Simulation summary

An ordered monolayer of the silanetriol C4H12O3Si (O-H* + R-Si(OH)3 → O-Si(OH)2R* + H2O, R = butyl) on (0001) face of α-quartz (SiO2) carrying 9.7 geminal silanol groups per square nanometre was studied in rev-vdW-DF2 (remark: this kind of calculation missed its lab check; the silanes aren't cross-linked; at one density or more, includes a rearrangement of the surface), where its energetically most favourable coverage on a per-molecule basis, of 3.25 and 4.87 equals 4.87 molecules/nm².

MoCl5 adsorbed on a full inhibitor layer of acetic acid (bound by AcOH + OH* → C2H3O2* + H2O; 3.9 per nm²) on amorphous Ta2O5 with 4.7 OH per 100 Å² of surface (1.27 nm² supercell, gas pressure 10 Pa) was studied in transition-state theory on optB88-vdW//r2SCAN+rVV10 (remark: not checked against measurements; one patch of a glass that a learned potential made; the slab has a lower form; with estimated vibrations), where its log10(θ) at adsorption-desorption equilibrium for the intact molecule, 400 °C, reactions ignored equals -2.6.